Simulation summary

formula, space group, system, functional, remark, result
Mo, Im-3m, "randomly distributed S_Mo substitutional defects, 6.0 per 100 lattice sites", DFT (PBEsol), -, typical spacing from one sulfur atom to the closest other sulfur atom 3.39 Å; typical separation of S from its nearest Mo neighbour 2.46 Å; typical spacing from one molybdenum atom to the closest other molybdenum atom 2.67 Å
Ru, P63/mmc, "randomly placed S atoms on Ru sites, 12.0 per 100 lattice sites", DFT (PBEsol), many defects may have changed form on relaxing, typical spacing from one sulfur atom to the closest other sulfur atom 3.08 Å; typical separation of S from its nearest Ru neighbour 2.32 Å; typical spacing from one ruthenium atom to the closest other ruthenium atom 2.59 Å